DFT results

InLi3 (space group Pm-3m) | SevenNet-0 (machine-learned potential) | volume 18.6 Å³ per atom
ordered Cd0.5Zn0.5O (space group Pmc21), +1% [001] uniaxial strain | DFT (LDA) | volume 13.5 Å³ per atom